Simulation summary

Cu3Ir4O12 in Im-3
functional: r²SCAN+U
saturation magnetisation μ_0M_s: 0.47 T
spin polarisation P(EF): 27 %

Ti4N3S in P63/mmc
functional: DFT-r2SCAN
G: 163 GPa
modulus of elasticity in tension: 398 GPa
Poisson ratio: 0.22
density: 5.15 g/cm³
bulk modulus: 241 GPa
universal anisotropy factor AU: 0.06

V3WMo3 in P21/m
functional: DFT-r2SCAN
intensity reflection coefficient at 450 nm: 56 %
intensity reflection coefficient at 550 nm: 59 %
intensity reflection coefficient at 633 nm: 61 %
intensity reflection coefficient at 650 nm: 61 %

C6H12CaMnO12 in C2/c
functional: DFT-HSE06
max abs(m) in Mn atomic spheres: 4.27 μ_B

Hf3NiRhPdAl3 in P-6
functional: DFT-r2SCAN
volume-normalized absorption cross section of a small nanosphere in water (400–700 nm): 13 μm²/μm³
volume-normalized absorption cross section of a small nanosphere in water (700–1350 nm): 4.0 μm²/μm³

C7H6ClNO3S in P21/c
functional: r²SCAN+rVV10
minimum C–H interatomic distance: 1.08 Å
minimum O–N interatomic distance: 1.23 Å
nearest-neighbour spacing d(C–C): 1.38 Å
minimum O–S interatomic distance: 1.49 Å
minimum C–Cl interatomic distance: 1.77 Å

Ga2Al5 in C2/c
functional: DFT-r2SCAN
volume-normalized absorption cross section of a small nanosphere in water (400–700 nm): 2.1 μm²/μm³
volume-normalized absorption cross section of a small nanosphere in water (700–1350 nm): 0.73 μm²/μm³

Ba5P2O2 in Fmmm
functional: DFT-HSE06
calculated smallest valence-to-conduction band separation at the same k-point: 1.51 eV
calculated electronic band gap Eg with SOC included: 1.42 eV